Computed values

## rhombohedral CrMo2Te4Se2 in R3m, No. 160
r2SCAN+rVV10 results
nearest-neighbour bond length d(Cr–Se): 2.51 Å
nearest-neighbour bond length d(Mo–Te): 2.71 Å

## La6NiGe2 in P-62m
DFT (r2SCAN) results
plasma frequency ω_p: 2.25 eV
root mean square (RMS) electron velocity on the Fermi surface: 2.28 ×10⁵ m/s
ρ_0λ product: 24.5 ×10⁻¹⁶ Ω m²
smallest intraband plasma frequency: 2.23 eV
maximum Drude plasma frequency: 2.30 eV
resistivity–mean free path product along the best axis: 24.0 ×10⁻¹⁶ Ω m²

## tetragonal TaRu2Pd in P4/mmm, No. 123
DFT (r2SCAN) results
C11: 435 GPa
C12: 175 GPa
C13: 227 GPa
C33: 389 GPa
C44: 203 GPa
C66: 175 GPa

## rhombohedral SnV3Br8 in R-3m, No. 166
r2SCAN+U+rVV10 results
electron occupation of the 5s subshell per tin atom: 2.0
VBM-referenced center of mass of the occupied Sn 5s partial DOS: -5.40 eV
electron occupation of the 5p subshell per tin atom: 1.5
electron occupation of the 3d subshell per vanadium atom: 3.6
VBM-referenced center of mass of the occupied V 3d partial DOS: -1.27 eV
electron occupation of the 4p subshell per bromine atom: 5.4

## Ni3Cu4Ge2 in P-62m
DFT (r2SCAN) results
mean Bader basin volume V_Bader of Ni: 11.4 Å^3
mean Bader basin volume V_Bader of Cu: 11.2 Å^3
mean Bader basin volume V_Bader of Ge: 13.3 Å^3

## orthorhombic Ca2Pt4Zn5 in Fmmm, No. 69
DFT (r2SCAN) results
optical dielectric constant (real part, 633 nm): -8.8
imaginary dielectric function ε_2(633 nm): 14

## rhombohedral PuHIBr in R3m, No. 160
r2SCAN+rVV10 results
DOS effective mass m_d* of the conduction band: 12 m_e
effective density of states for electrons at T = 300 K: 1e+21 cm^-3
separation between the lowest conduction band and the next one of the same spin: 0.12 eV
m_h* (DOS): 28 m_e
N_v at 300 K: 3.6e+21 cm^-3
E(VB) − E(VB−1) in the spin channel of the valence-band maximum: 0.29 eV

## BaAlBi2 in P4/nmm
r2SCAN+rVV10 results
formation energy per atom: -0.5 eV atom⁻¹

## tetragonal Li2TlNbS4 in I-42m, No. 121
r2SCAN shifted to the HSE06 gap results
refractive index extrapolated to infinite wavelength: 2.49
high-frequency dielectric constant: 6.22
refractive index at 589 nm: 2.82
birefringence Δn at long wavelengths: 0.076
optical anisotropy Δn (589 nm): 0.205
optical absorption edge at 1 μm⁻¹ (direct transitions only): 2.44 eV

## tetragonal Gd2MgO2Se2 in P42/nmc, No. 137
DFT (r2SCAN) results
electron effective mass: 1.40 m_e

## orthorhombic Y2IrSb in Amm2, No. 38, 193Ir Mössbauer effect
DFT (r2SCAN) results
isomer shift (IS) at the Ir site relative to Ir metal: 1.49 mm/s

## monoclinic CsNa3Hg in P21/m, No. 11
DFT (r2SCAN) results
ρ × λ (worst axis): 67.2 ×10⁻¹⁶ Ω m²

## tetragonal LiSi (lithium monosilicide) in I41/a, No. 88
DFT (r2SCAN) results
mean Bader basin volume V_Bader of Li: 3.6 Å^3
mean Bader basin volume V_Bader of Si: 27.5 Å^3

## Ti5RuPd4 in P4/mmm
DFT (r2SCAN) results
calculated electronic band gap: 0.0 eV

## NiPdO3 in R-3
r2SCAN+U shifted to the HSE06 gap results
optical absorption edge at 1 μm⁻¹ (direct transitions only): 2.92 eV
calculated onset energy in excess of the band gap E_g: 0.12 eV
optical absorption edge at 10 μm⁻¹ (direct transitions only): 2.99 eV
589 nm absorption coefficient due to k-conserving transitions: 0.00 per μm
photovoltaic efficiency limit of a 0.5 μm film from direct optical transitions: 5.3 %

## Ba2TaO3N in Cmcm
DFT (r2SCAN) results
mean Bader basin volume V_Bader of Ba: 23.8 Å^3
mean Bader basin volume V_Bader of Ta: 9.3 Å^3
mean Bader basin volume V_Bader of O: 14.6 Å^3
mean Bader basin volume V_Bader of N: 13.4 Å^3